DFT results

According to harmonic transition-state theory on RPBE//rev-vdW-DF2, SiHI2* → SiI2* + H* on C49 TiSi2(021) (Si-terminated, a < c < b setting) (remark: an adsorbate has partly split; a lower path, on which other bonds change too, may exist) has a log10 of the reverse rate constant in s⁻¹ at 300 °C, per site at unit coverages of 8.1.